DFT results

SOGGA gives the ordered Sr1.5Ca0.5Zn (110) surface in #99 (film thickness 8.1 Å) a work function of 2.74 eV. hybrid DFT (HSE06) predicts that the Ir2Mo (001) surface in #63 (film thickness 10.9 Å) has a work function of 5.03 eV.